Calculated properties

- β-Si3N4(0001) surface with 6.0 NH2 and 6.0 NH groups per nm², Cl atom (in a molecule with no bond to the surface; bonded to Cl) of intact adsorbed Cl2, coverage = 0.67/nm2: r2SCAN ΔSCF on r2SCAN+rVV10 geometries (remark: its lab check passed, but had no case like this; less sure, as electrons probably drifted into a level that the hole pulls down; a charge-transfer final state, so the main line may lie higher) binding energy E_b of the chlorine 2p3/2 level with respect to the vacuum level of the surface without adsorbates (calibrated to one measured line) 202.33 eV
- pristine monoclinic HfO2(-111), Cl atom (in Cl4Nb; bonded to Nb) of reacted NbCl5 (split into Cl4Nb (on Hf and O) and Cl (on Hf)), coverage = 0.76/nm2: PBEsol ΔSCF on r2SCAN+rVV10 geometries (remark: its lab check passed, but had no case like this; other products may be lower) binding energy E_b of the chlorine 2p3/2 level with respect to the vacuum level of the surface without adsorbates (calibrated to one measured line) 204.13 eV
- adsorbate-free W (110) facet, Cl atom (in Cl4W; bonded to W, and to 2 W of the surface) of reacted WCl6 (split into Cl4W (on W) and 2 × Cl (on W)), coverage = 0.88/nm2: PBEsol ΔSCF on r2SCAN+rVV10 geometries (remark: its lab check passed, but had no case like this; other products may be lower) E_B(Cl 2p3/2) (E_F = 0, calibrated to one experimental line) 199.49 eV